DFT results

[a collision-limit estimate on r2SCAN-D4//PBE0-D3(BJ)] gas-phase reaction TiF3(OH) → TiF3 + OH (remark: not checked against measurements): log10 of an upper bound on the high-pressure rate constant in s⁻¹ at 200 °C = -33.9, log10 of an upper bound on the high-pressure rate constant in s⁻¹ at 300 °C = -25.0, log10 of an upper bound on the high-pressure rate constant in s⁻¹ at 400 °C = -18.8
[a collision-limit estimate on ωB97M-V//PBE0-D3(BJ)] gas-phase reaction HfCl4(NCMe) → HfCl4 + MeCN, NCMe: acetonitrile (remark: not checked against measurements): log10 of an upper bound on the high-pressure rate constant in s⁻¹ at 200 °C = 9.6, log10 of an upper bound on the high-pressure rate constant in s⁻¹ at 300 °C = 10.9, log10 of an upper bound on the high-pressure rate constant in s⁻¹ at 400 °C = 11.8
[a collision-limit estimate on CCSD(T)//PBE0-D3(BJ)] gas-phase reaction MoF4Cl → MoF4 + Cl (remark: not checked against measurements): log10 of an upper bound on the high-pressure rate constant in s⁻¹ at 200 °C = -10.9, log10 of an upper bound on the high-pressure rate constant in s⁻¹ at 300 °C = -6.1, log10 of an upper bound on the high-pressure rate constant in s⁻¹ at 400 °C = -2.7
[a collision-limit estimate on PBE0-D3(BJ)] gas-phase reaction Mg(SiH3)2 → Mg(SiH3) + SiH3 (remark: not checked against measurements): log10 of an upper bound on the high-pressure rate constant in s⁻¹ at 200 °C = -8.6, log10 of an upper bound on the high-pressure rate constant in s⁻¹ at 300 °C = -4.1, log10 of an upper bound on the high-pressure rate constant in s⁻¹ at 400 °C = -0.9
[a collision-limit estimate on ωB97M-V//PBE0-D3(BJ)] gas-phase reaction TiCp2I2 → TiCp2I + I (remark: not checked against measurements; unsure, as CCSD(T) disagrees): log10 of an upper bound on the high-pressure rate constant in s⁻¹ at 200 °C = 1.8, log10 of an upper bound on the high-pressure rate constant in s⁻¹ at 300 °C = 4.5, log10 of an upper bound on the high-pressure rate constant in s⁻¹ at 400 °C = 6.4
[a collision-limit estimate on CCSD(T)//PBE0-D3(BJ)] the gas-phase reaction ZnH(OH) → ZnH + OH (remark: not checked against measurements): log10 of an upper bound on the high-pressure rate constant in s⁻¹ at 200 °C = -31.4, log10 of an upper bound on the high-pressure rate constant in s⁻¹ at 300 °C = -23.0, log10 of an upper bound on the high-pressure rate constant in s⁻¹ at 400 °C = -17.0
[a collision-limit estimate on ωB97M-V//PBE0-D3(BJ)] the gas-phase reaction ReO3(OEt) → ReO3 + OEt (remark: not checked against measurements): log10 of an upper bound on the high-pressure rate constant in s⁻¹ at 200 °C = -23.5, log10 of an upper bound on the high-pressure rate constant in s⁻¹ at 300 °C = -16.0, log10 of an upper bound on the high-pressure rate constant in s⁻¹ at 400 °C = -10.7
[a collision-limit estimate on PBE0-D3(BJ)] gas-phase reaction [B(OH)3]2 → 2 B(OH)3 (remark: not checked against measurements; the dimer is a loose pair): log10 of an upper bound on the high-pressure rate constant in s⁻¹ at 200 °C = 12.6